Computed values

Within HSE06 on r²SCAN geometries, an H atom (neighbours Ga at 1.59 Å (which has 3 O), Zn at 1.76 Å (3 O); nearest O at 2.61 and 2.67 Å) at an O vacancy with one H 3.3 Å away (charge 0; as H on metal; the missing O was bonded to 1 In, 1 Ga and 1 Zn; the metals nearest to the vacant site are In at 1.7 Å, Zn at 2.1 Å, In at 2.2 Å, Ga at 3.4 Å and In at 3.5 Å) in amorphous oxide with a metal composition of In:Ga:Zn = 2:1:2 (remark: not checked against measurements; a learned potential made the glass; this form is never the stable one in HSE06) is found to have an isotropic ¹H hyperfine coupling of 2.6 MHz, a principal ¹H hyperfine value (smallest in size) of 1.4 MHz, a principal ¹H hyperfine value (middle in size) of 1.7 MHz and a principal ¹H hyperfine value (largest in size) of 4.8 MHz.